| compound | symmetry | system | functional | result |
|---|---|---|---|---|
| niobium disilicide | P6222 | interstitial hydrogen, most favorable position, H surrounded by 2 Si and 2 Nb atoms | r²SCAN | closest H-Si contact 1.87 Å; closest H-Nb contact 1.91 Å; separation of the hydrogen atom from the closest ideal H-neighboring silicon lattice site 1.73 Å |
| moly disilicide | I4/mmm | H trapped at a vacancy of Mo, nearest neighbors of H: 1 Si | r²SCAN | closest H-Si contact 1.53 Å; distance from H to the nearest ideal Mo lattice site (vacant) 1.25 Å |